Crystal & Space group & Method & Result \\
\hline
O$_{6}$Pt$_{3}$Sr & Cmmm, #65 & HSE06 & calculated smallest direct band-gap energy E$_{g}$,dir 0.95 eV; bandgap calculated with spin–orbit coupling (SOC) 0.88 eV; calculated min. direct gap (incl. SOC) 0.91 eV \\
Cu$_{4}$Gd$_{4}$K$_{2}$S$_{9}$ & C2/m, #12 & HSE06 & calculated smallest direct band-gap energy E$_{g}$,dir 1.97 eV \\